{"compound": "Zn2VO4", "space_group": "Imma", "method": "r²SCAN+U", "energy above hull [meV/atom]": 20, "density [g/cm³]": 5.52, "measured": "Zn2VO4 (Fd-3m): density = 5200 kg/m³"}
{"compound": "RaEuHfSnO6", "space_group": "F-43m", "method": "DFT (r2SCAN)", "quadrupole coupling size (O) [MHz]": 3.06, "highest NQR line (O) [MHz]": 0.870}
{"compound": "MgIn5", "space_group": "Cmmm", "method": "DFT (r2SCAN)", "calculated band gap [eV]": 0.00}
{"compound": "K3La3USe8", "space_group": "R-3m", "method": "r²SCAN+rVV10", "nearest neighbours (U–Se) [Å]": 2.86, "nearest neighbours (La–Se) [Å]": 3.01, "nearest neighbours (K–Se) [Å]": 3.32}
{"compound": "Cu4Au5Al", "space_group": "P4/mmm", "method": "DFT (r2SCAN)", "colour CIELAB (L*)": 88, "colour CIELAB (a*)": 2, "colour CIELAB (b*)": 14, "colour CIELAB (C*)": 14}
{"compound": "Y6BiAs2P3", "space_group": "C2/m", "method": "DFT (r2SCAN)", "band centre from the Fermi level (filled shells, As 4s) [eV]": -10.33, "electrons per atom (filled shells, As 4p)": 4.0, "band centre from the Fermi level (filled shells, As 4p) [eV]": -2.22, "electrons per atom (filled shells, P 3p)": 4.0, "band centre from the Fermi level (filled shells, P 3p) [eV]": -2.51}
{"compound": "Pd12Ga3Sn", "space_group": "P4/mmm", "method": "DFT (r2SCAN)", "mean Bader basin volume (Pd) [Å³]": 15.7, "mean Bader basin volume (Ga) [Å³]": 12.0, "mean Bader basin volume (Sn) [Å³]": 15.2}
{"compound": "KYCrCl6", "space_group": "C2/c", "method": "r²SCAN+U+rVV10", "volume [Å³/atom]": 28.7}